First-principles data

Crystal & Space group & Method & Magnetic anisotropy constant [MJ/m³] & Magnetic anisotropy energy [meV per magnetic atom] & Spin magnetisation [T] \\
\hline
Cu4MnS4 & I-42m & r2SCAN+SOC & -0.052 & -0.049 & 0.23 \\